First-principles data

- CaPtSn (P4/nmm, no. 129): vdW-DF3-opt2 volume per atom 24.0 A^3/atom
- MgIn3 (Fmmm, no. 69): PBEsol volume per atom 23.9 A^3/atom
- TiMo2CN2 (I4mm, no. 107): LDA density of states N(E) averaged over approximately E_F ± 0.2 eV 0.406 states/eV per atom
- Ba4Ag (Pm-3m, no. 221): HSE06 (remark: without LO-TO splitting) top zone-centre optical mode 103 1/cm
- GaBP2 (R3m, no. 160), -1.5% strain applied along the [1-100] axis: HSE03 calculated smallest direct gap 1.869 eV
- WNbCSi (Pmm2): PET-MAD-S 1.6 (machine-learned potential) volume per atom 13.6 A^3/atom
- NaBa2AgBr6 (R3, no. 146): PET-OMat-S (machine-learned potential) volume per atom 36.5 A^3/atom
- AlB5N6 (P3m1), +0.75% biaxial strain in the (0001) plane: PET-OMAD-S (machine-learned potential) isotropic average of the lattice thermal conductivity tensor at room temperature 171.2 W m⁻¹ K⁻¹, in-plane (⊥ c) lattice thermal conductivity at room temperature 221.7 W m⁻¹ K⁻¹, κ_L,c(300 K) 70.07 W m⁻¹ K⁻¹, average κ_L at room temperature (isotopically pure) 207.4 W m⁻¹ K⁻¹
- SrZn2GaSi (I4mm, no. 107): PBEsol+D3(BJ)+U volume per atom 18.2 A^3/atom
- RuGa2 (Fddd, no. 70), ε_biax = +2% in the (100) plane: r2SCAN E_strain 12.33 meV atom⁻¹, mean in-plane stress (negative in compression) 6.794 GPa
- Ba3SrO4 (Pm-3m, no. 221), [110]–[001] shear strain: +3%: PBEsol (remark: without LO-TO splitting) top zone-centre optical mode 221 1/cm
- CsLiTe (P4/nmm, no. 129): PBEsol volume per atom 34.0 A^3/atom
- LaRuCoB2 (I-4m2, no. 119): HSE06 C33 199.8 GPa, C44 32.84 GPa, VRH Poisson's ratio 0.274, polycrystalline longitudinal elastic wave velocity v_l 5.505 km s⁻¹, polycrystalline shear wave velocity 3.073 km s⁻¹, Debye characteristic temperature from elastic data 417.8 K
- Cs2HfCl4Br2 (C2/m), +3% biaxial strain in the (100) plane: HSE06 calculated energy gap 4.96 eV
- Cd3HgSb4As4 (R3m, no. 160), ε_biax = +4.5% in the (0001) plane: CHGNet 0.3.0 (machine-learned potential) (remark: doubtful: it relaxed to a cell whose proportions differ from the given one's by over 8%) E_strain 4.500 meV atom⁻¹, mean in-plane stress (negative in compression) 0.593 GPa
- In3AsS3 (Cm, no. 8): PBEsol (remark: without LO-TO splitting) top zone-centre optical mode 335 1/cm
- VW2N3 (P-62c, no. 190): r2SCAN density 13.14 g/cc, average nearest-neighbor distance 2.148 angstrom, unit-cell edge length a 4.901 angstrom, c 5.596 angstrom, average distance between W and its 6 nearest neighbours 2.153 angstrom, average distance between V and its 6 nearest neighbours 2.146 angstrom
- MgZn3STe3 (Pm, no. 6): PET-MAD-S 1.6+D3(BJ) (machine-learned potential) volume per atom 26.7 A^3/atom
- V3PdCu (I4mm, no. 107): r2SCAN calculated energy gap 0.00 eV
- MgSiS3 (R-3, no. 148): rVV10 lowest ω_opt(Γ) (< 0 if imaginary) 144.2 1/cm
- Ga5P3Sb2 (R3m, no. 160), ε_biax = +1% in the (11-20) plane: PET-OMat-S (machine-learned potential) volume per atom 24.7 A^3/atom
- CdZn4SeTe4 (R3m, no. 160), ε_biax = -1.2% in the (10-10) plane: HSE06 volume per atom 28.6 A^3/atom
- Mg2Zn3S4Se (R3m): LDA reciprocal of the direction-averaged inverse hole effective mass 0.380 m_e
- W2VSi2 (P4/mbm, no. 127): r2SCAN+SOC calculated energy gap 0.00 eV
- RbLaTl2Br6 (R3): PBEsol formation energy -1.59 eV/atom
- Ir3Ge (I4/mcm, no. 140): r2SCAN density of states N(E) averaged over approximately E_F ± 0.4 eV 0.572 states/eV per atom
- TiTa4 (R-3m): LDA lowest ω_opt(Γ) (< 0 if imaginary) 98.94 1/cm
- Mg3Zr2 (R-3m, no. 166), ε_biax = +1% in the (0001) plane: HSE06 calculated energy gap 0.00 eV
- HfZrTiN3 (P3m1): HSEsol calculated energy gap 0.00 eV
- Cd2Hg2SeS2Te (Pm), -1% uniaxial strain along [010]: r2SCAN (remark: doubtful: differences from other cells or methods may come from unequal k-meshes, smearings or other settings) lowest ω_opt(Γ) (< 0 if imaginary) 13.11 1/cm
- ZrNbMo (Imma, no. 74): OFR2 (remark: doubtful: it includes the strain energy of another functional's geometry) formation energy -0.08 eV/atom
- KPN2 (Fd-3m, no. 227): rVV10 volume per atom 13.1 A^3/atom